At the harmonic transition-state theory on RPBE//rev-vdW-DF2 level, the splitting of surface-bound SiClF into adsorbed SiCl and one fluorine adatom on the silicon-terminated (111) face of C54-structure TiSi$_2$ precovered with 17.6 extra silicon atoms per square nanometer (surface cell area 1.36 nm²) (remark: the surface itself rearranges; the layer rearranges into a lower form than its reference; the layer has a lower arrangement that the search missed; the search may have missed a lower arrangement of the layer) shows a log10 of the forward rate constant in s⁻¹ at 200 °C of 1.1, a log10 of the forward rate constant in s⁻¹ at 300 °C of 3.2 and a log10 of the forward rate constant in s⁻¹ at 400 °C of 4.6.
At the binary-encounter-Bethe (BEB) theory on Hartree-Fock orbitals with an ωB97M-V threshold level, gaseous c-C4H8 (name: cyclobutane) (remark: not checked against measurements) shows a peak position of the electron-impact ionization cross section of 74 eV.
According to PBEsol on HSE06 geometries, a Vac$_{\mathrm{In}}$ center in InGaZnO$_4$ (IGZO) [P2/m, no. 10] (Ga and Zn ordered in rows, charge -1, spin 1, on the In site with 6 O at a mean 2.19 Å, about C2h symmetry, nucleus: Ga with 5 O at 1.87 to 2.17 Å, 3.7 Å from the atom with the most spin, mean of 4 alike) (remark: this charge is never the stable one) has an e²qQ/h for ⁶⁹Ga of 8.39 MHz and a Voronoi spin population of the atom of -0.001 electrons.
According to r2SCAN+rVV10, the reaction SiH2(g) → SiH2* (addition to dangling bonds; the Si atom bridges the two sites) at two bonded surface atoms (bare Si and bare Si) on Si(110) surface with all other surface sites capped by H (1.25 nm² surface cell) has a newly formed Si–Si bond length in the product (shorter of two) of 2.33 angstrom and a length of the longer of the two new Si–Si bonds in the product of 2.33 angstrom.
According to r²SCAN, Zr on Hf's site next to interstitial H in monoclinic HfO2 [P21/c] (charge +1, C1 symmetry, local vibrational mode: the highest of 2, mainly a stretch of O-H) has a H→D isotope shift of the defect's harmonic vibrational frequency of -952.1 1/cm, a ν(H)/ν(D) (harmonic, H → D at the defect) of 1.375 and a harmonic isotopic shift on replacing ¹⁶O with ¹⁸O at a site 0.98 Å from the defect's H of -10.9 1/cm.
At the optB88-vdW//rev-vdW-DF2 level, SiF$_3$CH$_3$* → SiF$_2$CH$_3$* + F* on W(110) (remark: the same calculation in rev-vdW-DF2 missed its lab check; DFT didn't follow the whole path) shows an activation energy from the adsorbed reactant of 0.37 eV and a transition-state energy relative to the gas-phase reactant of -0.02 eV.
At the scalar-relativistic r2SCAN level, a pair of neutral C and P atoms in vacuum (interaction energy as a fraction of the bare internuclear repulsion, lowest state identified) (remark: not checked against measurements) shows a φ(r = 0.3 Å) of 0.225, a φ(r = 0.35 Å) of 0.182, a φ(r = 0.4 Å) of 0.147, a φ(r = 0.45 Å) of 0.120, a φ(r = 0.5 Å) of 0.0993 and a φ(r = 0.6 Å) of 0.0703.
At the r²SCAN level, a Ga atom (bonded to 4 O and 1 H; to 5 O without the defect; 2.01 Å from the defect) at an O vacancy holding one H (charge +1; as H on metal; the missing O was bonded to 3 Ga; nearest metals Ga at 1.7 Å, Ga at 2.0 Å, Ga at 2.0 Å, Ga at 2.9 Å and Ga at 3.1 Å) in amorphous Ga2O3 (remark: not checked against measurements; a learned potential made the glass; without the cell's charged background, about 0.2 eV higher per unit of positive charge; with the core hole its sign may differ) shows an initial-state Ga 1s core-level binding energy shift relative to the Ga average in the defect-free film of 0.78 eV and a Ga 1s binding energy shift without final-state effects, relative to the same atom in the absence of the defect of 0.70 eV.
At the r2SCAN+rVV10 level, an adatom of Au on free-standing monolayer MoS2 (2H) under 2% biaxial tension (remark: such values missed their lab check) shows a donor level (0/+) above E$_v$ of 0.31 eV, a donor level (0/+) below E$_c$ of 0.98 eV, an absolute (+1/0) transition level (vacuum level = 0) of -5.71 eV, an acceptor level (-/0) above E$_v$ of 1.64 eV, an acceptor level (-/0) below E$_c$ of -0.35 eV and an absolute (0/-1) transition level (vacuum level = 0) of -4.37 eV.
According to r2SCAN+rVV10, ZrCp(NMe2)3 adsorbed on bare α-Al2O3(0001) (coverage 0.73 per nm², intact) (remark: partly dissociated, with a bond stretched by over 18%; at best metastable, as a reacted form is lower in r2SCAN+rVV10) has a shortest adsorbate–surface Zr–O distance of 2.11 angstrom, a shortest adsorbate–surface C–Al distance of 2.13 angstrom, a shortest adsorbate–surface N–Al distance of 1.91 angstrom, a largest change in Zr-C bond length on adsorption of 1.832 angstrom, a largest change in Zr-N bond length on adsorption of 0.377 angstrom and a maximum change in C–C bond length upon adsorption of 0.050 angstrom.
At the r²SCAN level, In on Si's site in 4H-SiC [P63mc] (on the 2b site with 4 C neighbours at a mean 1.89 Å) shows an indium Bader net charge at a total defect charge of -1 of 1.24 e.
At the a collision-limit estimate on ωB97M-V//PBE0-D3(BJ) level, the gas-phase reaction [GaH2(NMe2)]2 → 2 GaH2(NMe2) (remark: not checked against measurements) shows a log10(k∞,max/s⁻¹) at 200 °C of -1.3, a log10(k∞,max/s⁻¹) at 300 °C of 2.3 and a log10(k∞,max/s⁻¹) at 400 °C of 4.8.
At the TASK level, LuCd$_2$ intermetallic [P6/mmm, no. 191] (remark: not checked against measurements; the lattice has imaginary phonons at 295 K in one or more functionals) shows a (ρ₀λ)_a, constant mean free path of 13.1 ×10⁻¹⁶ Ω m², a product of bulk resistivity and electron mean free path for current along c, with constant mean free path of 7.88 ×10⁻¹⁶ Ω m² and a ρλ averaged over directions at constant λ of 10.7 ×10⁻¹⁶ Ω m².
At the rev-vdW-DF2//r2SCAN+rVV10 level, the reaction Ti* + Hhfac(g) → Ti(hfac)* + H* (on O) at a top Ti atom (originally bonded to 5 O) on bare rutile-phase TiO$_2$(110) slab (1.15 nm² surface cell) (remark: not checked against measurements; sensitive to the slab's thickness) shows a reaction energy of ligand uptake of -1.78 eV.
At the optB88-vdW//rev-vdW-DF2 level, NH$_2$NH* → NH$_2$N* + H* on Ir(211) (remark: the same calculation in rev-vdW-DF2 missed its lab check) shows an activation energy from the adsorbed reactant of 1.22 eV.
At the r²SCAN level, an O atom (bonded to 1 Ga and 2 Zn; 3.30 Å from the defect) at an O vacancy holding one H (charge +1; as H on metal; the missing O was bonded to 1 In, 1 Ga and 2 Zn; nearest metals Zn at 1.9 Å, Zn at 1.9 Å, In at 2.3 Å, Ga at 2.9 Å and Ga at 3.6 Å) in amorphous mixed oxide of indium, gallium and zinc in the atomic proportions 1:1:2 (remark: not checked against measurements; a learned potential made the glass; without the cell's charged background, about 0.2 eV higher per unit of positive charge; with the core hole its sign may differ) shows an initial-state O 1s core-level binding energy shift relative to the O average in the defect-free film of 0.06 eV and an O 1s binding energy shift without final-state effects, relative to the same atom in the absence of the defect of -0.12 eV.